Calculated properties

r²SCAN run on CdHgSe2Te4Zn4 (C222), 2 + 2 superlattice finished: E_f = -0.41 eV/atom
r²SCAN+D3(BJ) run on NiAs-type AlAs (P6_3/mmc) (remark: doubtful: it includes the strain energy of another functional's geometry) finished: E_f = -0.32 eV/atom [experimental value: AlAs (F-43m): formation enthalpy -116.3 kJ/mol (298.15 K)]
HSE06 run on PbSe2Sn, isolated sheet (remark: doubtful: it includes the strain energy of another functional's geometry) finished: E_f = -0.35 eV/atom
r²SCAN run on IrRuTi2 (Fm-3m) finished: E_f = -0.87 eV/atom
SCAN run on Cr3Sn (P6_3/mmc) (remark: doubtful: it includes the strain energy of another functional's geometry) finished: E_f = 0.22 eV/atom
WC run on NbPt2 (Immm) (remark: doubtful: it includes the strain energy of another functional's geometry) finished: E_f = -0.73 eV/atom
LDA run on CuNbNi (Imma), 1 + 1 superlattice (remark: doubtful: it includes the strain energy of another functional's geometry) finished: E_f = -0.04 eV/atom
r²SCAN run on SrLaLiSTe2 (Cmcm) finished: E_f = -1.89 eV/atom
GGA-PBEsol run on CoFeSi2Y (I-4m2) finished: E_f = -0.84 eV/atom
GGA-PBEsol run on A15 InNb3 finished: E_f = -0.01 eV/atom
HSE06 run on Ni3Pd3Cd2 (P-3m1), 2 + 2 superlattice finished: E_f = -0.21 eV/atom
MACE-MPA-0 (machine-learned potential) run on AuLaO3 (Ama2) finished: E_f = -2.05 eV/atom
vdW-DF-cx run on Ge2Y (C2/m) (remark: doubtful: it includes the strain energy of another functional's geometry) finished: E_f = -0.61 eV/atom
MACE-MPA-0 (machine-learned potential) run on AlCr5GaMo (Pmm2), 1 + 1 superlattice finished: E_f = -0.03 eV/atom
PET-OMat-S (machine-learned potential) run on NiRh2Ta (Amm2) finished: E_f = -0.52 eV/atom
mBEEF run on LiNaS4Ti2 (P2/m), 1 + 1 superlattice (remark: doubtful: it includes the strain energy of another functional's geometry) finished: E_f = -1.50 eV/atom
rSCAN run on Br6GeLiNaPb (R3) (remark: doubtful: it includes the strain energy of another functional's geometry) finished: E_f = -1.28 eV/atom
SCAN run on AlAu (P2_1/m) (remark: doubtful: it includes the strain energy of another functional's geometry) finished: E_f = -0.63 eV/atom [experimental value: AlAu (phase not stated): formation enthalpy -18.5 kcal/mol (298 K)]
GGA-PBEsol run on B2CoPd (Pmc2_1), 1 + 1 superlattice finished: E_f = -0.18 eV/atom
SevenNet-l3i5 (machine-learned potential) run on AlCu2FeS4 (I-4) finished: E_f = -0.57 eV/atom
vdW-DF2 run on FeIr4ZnGa2 (P4/mmm) (remark: doubtful: it includes the strain energy of another functional's geometry) finished: E_f = -0.06 eV/atom
BEEF-vdW run on CoFe2Pt (I4/mmm) finished: E_f = -0.10 eV/atom
r²SCAN run on BrClCrFIn (Pmm2), 2 + 2 superlattice finished: E_f = -1.53 eV/atom
GGA-PBEsol run on Ni6TaV (P2_1/m), 2 + 2 superlattice finished: E_f = -0.31 eV/atom